Calculated properties

a-SiO2/largely crystalline HfO2 with a mixed WO_x–ZrO_x layer (50% W, 50% Zr, dose 10.9×10¹⁴ cations/cm²) / r2SCAN with HSE06's opening (remark: a learned potential made the glass; this method failed its lab check) / calculated E_g(slab): 3.839 eV
YC2 in contact with diamond(001) / r2SCAN / γ_int: 3.07 J m⁻²